When an O atom (bonded to 2 In and 1 Zn; 3.29 Å from the defect) at an O vacancy (charge +2; the missing O was bonded to 3 In and 1 Zn; nearest metals In at 2.3 Å, In at 2.4 Å, In at 2.4 Å, Zn at 2.7 Å and Ga at 3.6 Å) in amorphous indium gallium zinc oxide with an atomic ratio of In:Ga:Zn = 4:1:1 is calculated with LAK on r2SCAN geometries (remark: such values missed their lab check; a learned potential made the glass; includes a lasting rearrangement of the glass), the ¹⁷O QCC (C_Q) is 4.31 MHz.

We ran r2SCAN meta-GGA on an O atom (bonded to 2 In and 1 Zn at 1.91 to 2.09 Å) in amorphous indium gallium zinc oxide with an atomic ratio of In:Ga:Zn = 5:1:6 (defect-free, quenched sample 2) (remark: such values missed their lab check; a learned potential made the glass) and found that its ¹⁷O QCC (C_Q) is 3.65 MHz and its asymmetry ηQ of the quadrupole coupling tensor is 0.75.

When the As–As complex (As(Ge)–As(Ge)) in diamond-cubic Ge (Fd-3m) (at the measured lattice, charge 0, atom: As with 3 Ge at 2.47 Å, part of the defect) is calculated with HSE06 ΔSCF on r2SCAN geometries (remark: such values missed their lab check; one k-point can split like atoms by about 0.3 eV), the As 3d core-level shift with respect to As_Ge in the +1 charge state is -0.98 eV.

We ran r2SCAN-D4//PBE0-D3(BJ) on the gas-phase reaction [Mg(vinyl)2]2 → 2 Mg(vinyl)2 (remark: not checked against measurements) and found that its ΔH_diss at 298 K is 151.3 kJ/mol.

We ran LC-ωPBE-D3(BJ)/SMD//B3LYP-D4 with no outer waters on the aqueous conversion of [SiO(C3H4O3)(OH)2]²⁻ (tetrahedral, singlet, ligand bound by 1 alcohol O) to [Si(C3H4O3)(OH)4]²⁻ (trigonal bipyramidal, singlet, ligand bound by 1 alcohol O) (balanced by liquid water; ligand, in any protonation state: L-lactate) (remark: not checked against measurements) and found that its standard Gibbs free energy change at 25 °C is 16.1 kJ/mol.

When the gas-phase reaction ScEt3 → ScHEt2 + C2H4 is calculated with transition-state theory on ωB97M-V//PBE0-D3(BJ) (remark: not checked against measurements; the saddle lies below the separated products), the log10 of the first-order rate coefficient at the high-pressure limit, in s⁻¹, at 200 °C is 3.5, the log10 of the first-order rate coefficient at the high-pressure limit, in s⁻¹, at 300 °C is 5.1 and the log10 of the first-order rate coefficient at the high-pressure limit, in s⁻¹, at 400 °C is 6.3.

When a single interstitial Co atom in a-HfSiO4 (charge 0, mean over cells' lowest sites) is calculated with DD-PBE0 on r2SCAN geometries (remark: not checked against measurements; a learned potential made the glass; the glass settled further in some cells), the dissolution energy with respect to a free Co atom is -1.08 eV.

When the gas-phase dissociative electron attachment e⁻ + InH2(SiMe3) → InH(SiMe3) + H⁻ is calculated with CCSD(T)//ωB97X-D3(BJ) (remark: not checked against measurements), the thermodynamic threshold energy at 0 K is 2.24 eV.

When Mo on Ge's site in cristobalite-like GeSe2 (I-42d) is calculated with r2SCAN+rVV10, the Bader charge of the Mo atom in charge state +2 is 1.32 e, the Bader charge of the Mo atom in charge state +1 is 1.28 e and the Bader charge of the Mo atom in charge state -1 is 1.10 e.

We ran transition-state theory on r2SCAN+rVV10 on a single Rh adatom on a (1×1) Co bilayer on Rh(111) (remark: not checked against measurements; it's partly embedded in the top layer; the added element's arrangement is assumed; the prefactor is assumed, and may be tenfold off) and found that its single-path hopping rate in the most favorable direction at 25 °C is 150000 s⁻¹, its single-path hopping rate in the most favorable direction at 100 °C is 6.5e+06 s⁻¹, its single-path hopping rate in the most favorable direction at 250 °C is 5e+08 s⁻¹ and its single-path hopping rate in the most favorable direction at 400 °C is 6e+09 s⁻¹.

When monoclinic Hf0.75Zr0.25O2 (P21/c) with uncompensated O vacancies on 3.12% of O sites (stress-free, one quasi-random Hf24Zr8O62 cell) is calculated with r2SCAN meta-GGA (remark: not checked against measurements), the direction-averaged clamped-strain static permittivity is 18.4, the mean optical dielectric constant is 5.00, the lowest principal static dielectric constant at constant strain is 15.2, the intermediate principal clamped static permittivity ε^S is 19.0 and the largest principal static εr at constant strain is 21.0.

We ran CCSD(T)//ωB97X-D3(BJ) on the gas-phase ion-pair dissociation e⁻ + SeHCl → SeH⁺ + Cl⁻ + e⁻ (remark: not checked against measurements) and found that its thermodynamic threshold energy at 0 K is 8.68 eV.